ωB97M-V/C-PCM//B3LYP-D4 gives the oxidation of the In–As bond in the InAs cluster model InCl2(H2O)-AsH2 by Br2 in aqueous solution (extra explicit H2O: 3, etchant: 1 mol/L, mechanism: one-step oxidation) (remark: this method missed its lab check; the change with temperature is unreliable; rough, as its top isn't a saddle; the metal has fewer neighbors than in many solids, so may react far more easily than its film; the metal may hold too few waters; ωB97M-V's barriers on metals are below measured ones) a log10 of the per-bond transition state theory rate in s⁻¹ at 80 °C in 1 M etchant of 8.6.
LC-ωPBE-D3(BJ)/SMD//B3LYP-D4 predicts that H3PO4 attack on cluster-modeled low-k organosilicate (Si(OH)3-CH3) in water with Si-C bond rupture (3 more waters included explicitly, 1 mol dm⁻³ etchant, proceeds dissociatively) (remark: this method missed its lab check; the change with temperature is unreliable) has a log10 of the per-bond transition state theory rate in s⁻¹ at 80 °C in 1 M etchant of -14.1 and a log10 of the per-bond transition state theory rate in s⁻¹ at 160 °C in 1 M etchant of -11.1.
r²SCAN-D4/SMD//B3LYP-D4 predicts that the aqueous cleavage of the Si-O bond of Si(OSi(OH)3)2F-OSi(OH)3 (a cluster model of SiO2) by water (associative reaction in pure water with 3 more waters included explicitly) (remark: this method missed its lab check; the change with temperature is unreliable) has a lg(k/s⁻¹) per bond from Eyring theory in pure H2O at 80 °C of 3.5 and a lg(k/s⁻¹) per bond from Eyring theory in pure H2O at 160 °C of 4.2.
ωB97M-V/C-PCM//B3LYP-D4 predicts that the aqueous cleavage of the Si-H bond of Si(OH)2F-H by F⁻ (3 further explicit waters, etchant at 1 mol/L, associative path) (remark: this method missed its lab check; the change with temperature is unreliable) has a log10 of the per-bond transition state theory rate in s⁻¹ at 80 °C in 1 M etchant of 1.0.